First-principles data

Formula  Symmetry  System  Functional  min. optical phonon freq. at Γ (imag. as negative) [1/cm]
SrSnO$_3$  Pm$\bar{3}$m  lattice parameters set to SrTiO$_3$ values  PBE  125.5